DD-PBE0 on HSE06 geometries predicts that a vacancy of Hf next to a vacancy of O in HfO2 (space group Pca21) (charge -3, spin 1/2, on the O site with 3 Hf at a mean 2.10 Å, about C1 symmetry, nucleus: Hf with 6 O at 2.02 to 2.24 Å, with the most spin) (remark: hardly checked against measurements for such a metal; the electron may be partly the host's own; the orbital term is left out, and may be large; the isotropic part lacks core polarization) has a ¹⁷⁷Hf isotropic hyperfine parameter a_iso of 235 MHz and a ¹⁷⁷Hf dipolar HFC A_dip (A∥ = A_iso + 2A_dip) of 10.9 MHz.